Calculated properties

formula & symmetry & system & theory & remark & result \\
\hline
monoclinic CaMnSiO$_5$ & C2/c & - & r²SCAN & - & theoretical density 3.90 g cm⁻³; E$_{compound}$ − E$_{competing}$ phases 2 meV atom⁻¹; cohesion energy 5.81 eV atom⁻¹ \\
orthorhombic MnFe$_5$Si$_4$ & Cmcm & - & r²SCAN & - & net spin moment 1.29 μB per atom \\
triclinic Ni$_7$Pt$_4$ & P$\bar{1}$ & - & r²SCAN & - & net spin moment 0.65 μB per atom \\
triclinic Ni$_{13}$Pd$_2$ (2 1 $\bar{3}$) surface & P$\bar{1}$ & - & RPBE & on (21−3), with the saddle 1.27 eV below the gas & E$_a$(O$_2$(g) dissociative adsorption, RPBE) 0.00 eV \\
Sc5ZrN4 & C2/m & - & r²SCAN & - & net spin moment 0.00 μB per atom \\
Sr3La5Al4Hf4O24 & R3 & (11-20) surface & r²SCAN & - & surface energy σ 1.27 J/m² \\
Bi6O8Te & R-3 & - & r²SCAN & - & net spin moment 0.00 μB per atom \\
LiGdHg30Se8S24 & Cm & - & r2SCAN+rVV10 & - & mean atomic volume 26.2 Å³ per atom \\
tetragonal Sc$_4$Ag$_3$Ga & P4/mmm & - & r²SCAN & - & theoretical density 6.05 g cm⁻³; E$_{compound}$ − E$_{competing}$ phases 10 meV atom⁻¹; cohesion energy 3.82 eV atom⁻¹; electronic DOS g(E$_F$) 0.59 per eV per atom \\
monoclinic Al$_2$GeO$_5$ & C2/c & - & HSE06 & - & net spin moment 0.00 μB per atom \\
monoclinic Ba$_2$ZrTiS$_6$ & Cm & - & r²SCAN & - & ion-clamped dielectric constant (r²SCAN) 8.36 \\
hexagonal In$_2$Ta$_3$S$_6$ (0001) surface & P$\bar{6}$2m & - & r²SCAN & on (0001), next to In & r²SCAN co-adsorption energy of adjacent H$_2$ fragments 0.92 eV \\
Re9Al8Si10 & Pmm2 & - & r²SCAN & - & shear modulus G 171 GPa; elastic modulus (E) 411 GPa \\
orthorhombic MgPt$_3$O$_6$ & Cmmm & - & r²SCAN & - & incompressibility 211 GPa \\
tetragonal Ca$_5$Ag$_3$ & I4/mcm & - & r2SCAN+rVV10 & - & elongation of the equilibrium crystal habit 1; Wulff shape flatness 1.13; percentage of total facet area from the dominant form in the equilibrium morphology 26 %; Wulff-averaged surface energy 0.73 J/m²; 5 nm particle formation energy -0.071 eV atom⁻¹; ECS sphericity 0.97 \\
trigonal SrO (01$\bar{1}$7) surface & P$\bar{3}$m1 & - & r²SCAN & on (01−17), C next to Sr, H to O and Sr & r2SCAN activation energy for dissociation of adsorbed CH$_4$ 0.47 eV; activation barrier E$_a$ for dissociative adsorption of CH$_4$(g) calculated with the r2SCAN functional 0.22 eV; r²SCAN transition state energy for dissociative chemisorption of CH$_4$ 0.22 eV \\